Calculations on interstitial Bi in LaMg3Bi3 (space group R-3) (in the growth that favours it most) with r²SCAN+rVV10 with HSE06 band edges (remark: further charges may be stable) yield a defect formation energy E^f for a mid-gap Fermi level of 1.81 eV.
Calculations on a F–Be defect pair (F$_\text{N}$–Be$_\text{Ga}$) in gallium nitride with r2SCAN meta-GGA yield a binding energy (Be$_\text{Ga}^{-}$ + F$_\text{N}^{2+}$ → (Be$_\text{Ga}$-F$_\text{N}$)$^{+}$, energy released on pairing) of 1.74 eV and a binding energy (Be$_\text{Ga}^{-}$ + F$_\text{N}^{0}$ → (Be$_\text{Ga}$-F$_\text{N}$)$^{-}$, energy released on pairing) of 0.98 eV.
With r2SCAN meta-GGA, we obtain for the (001) facet of tetragonal LaPd$_2$Al$_2$ (space group P4/nmm) (top layer La, then Pd) a work function Φ of 2.18 eV.
With r2SCAN meta-GGA, we obtain for the (10-2) facet of triclinic Ba$_4$Bi$_2$O$_9$ (space group P-1) (top layer O, then 2 O, from the bulk band edges) an electron affinity χ of 3.17 eV.
With r2SCAN meta-GGA, we obtain for a neutral vacant Si site (Va$_\text{Si}$) in triclinic CaZnSi$_3$O$_8$ (space group P-1) (Wyckoff position 2i (0.37, 0.72, 0.22), Si-rich limit) an unrelaxed E$_{form}$ of 15.94 eV and a ΔM$_{tot}$ of 2 Bohr magnetons.
With r²SCAN+rVV10 with HSE06 band edges, we obtain for a vacant Mg site (Va$_\text{Mg}$) in monoclinic Mg$_3$Se$_2$S (space group Cc) (lattice site 4a (0.02 0.42 0.01), growth environment most favourable for its incorporation) (remark: further charges may be stable) a charge-state +4 formation energy (E$_F$ at the VB maximum) of 1.93 eV, a charge-state +3 formation energy (E$_F$ at the VB maximum) of 1.20 eV, a charge-state +2 formation energy (E$_F$ at the VB maximum) of 1.00 eV, a charge-state 0 formation energy (E$_F$ at the VB maximum) of 3.17 eV, a charge-state -1 formation energy (E$_F$ at the VB maximum) of 3.79 eV and a charge-state -2 formation energy (E$_F$ at the VB maximum) of 6.17 eV.
Calculations on a neutral Tm vacancy in Tm3PbC (space group Pm-3m) (Tm-rich) with r2SCAN meta-GGA yield a ΔE$_f$ of 1.60 eV.
Calculations on a substitutional Sb impurity at the Sn site (Sb$_\text{Sn}$) in K2NiF4-type strontium orthostannate (space group I4/mmm) with DD-RSH-CAM yield a (+/−) charge transition level above the VBM of 5.35 eV and a (+/−) charge transition level below the CBM of 0.68 eV.
Calculations on the (01-12) facet of rhombohedral BiNi$_2$SnO$_6$ (space group R3) (top layer O, then O and 2 Ni and, on the other side, top layer 2 O, then BiSn) with r2SCAN meta-GGA yield an average surface energy of 0.98 J m-2 and an isotropic part of the mean tensile surface stress of 0.9 N/m.
With r²SCAN with HSE06 band edges, we obtain for an O self-interstitial (O$_\text{i}$) in orthorhombic BaGa$_4$O$_7$ (space group Pmn2$_1$) (remark: further charges may be stable) an unpaired-spin count for q = +1 of 1, an unpaired-spin count for q = 0 of 0.00 and an unpaired-spin count for q = -2 of 0.00.
With r2SCAN meta-GGA, we obtain for the (10-1) facet of monoclinic ordered NiGe$_{0.25}$Si$_{0.75}$ (space group Pm) (top layer half a plane of Si, then Ge and, on the other side, top layer half a plane of Si, then Si and Ni) an average surface energy of 1.85 J m-2 and an isotropic part of the mean tensile surface stress of 1.7 N/m.
With r2SCAN meta-GGA, we obtain for the (0001) facet of hexagonal Zr$_5$Sb$_3$P (space group P6$_3$/mcm) (top layer Zr (out of Zr$_2$P), then Zr$_3$Sb$_3$) a work function Φ of 3.15 eV.
Calculations on H$_\text{i}$ migration in zinc sulphide (zinc-blende, q = +1) with r2SCAN meta-GGA (remark: this method missed its lab check) yield a three-dimensional diffusion barrier of 0.62 eV.
Calculations on the (111) facet of beta-molybdenum monoboride (top layer B, then Mo) with r2SCAN meta-GGA yield a mean of the two principal surface stresses (tension positive) of 4.3 N/m.
Calculations on an In antisite on the Ag site (In$_\text{Ag}$) in monoclinic AgInTeS (space group Cc) with r²SCAN+rVV10 with HSE06 band edges (remark: further charges may be stable) yield a (2+/0) charge transition level above the VBM of 0.93 eV and a (2+/0) charge transition level below the CBM of 0.22 eV.
With HSE06 hybrid DFT, we obtain for a vacancy–Sr defect pair (Va$_\text{Al}$–Sr$_\text{La}$) in rhombohedral perovskite LAO a binding energy (Sr$_\text{La}^{-}$ + Va$_\text{Al}^{3-}$ → (Sr$_\text{La}$-Va$_\text{Al}$)$^{4-}$, energy released on pairing) of -0.39 eV.